PbBi₂Te₂Se₂ (P2/m, no. 10), uniaxially strained by +3% along [100] by N12-SX -> calculated energy band gap 0.82 eV
SiO2 (P212121), +1% biaxial strain in the (001) plane by r2SCAN -> calculated energy band gap 6.18 eV [experiment: unstrained SiO2 (quartz, P3121): band gap 9.0 eV (approximate)]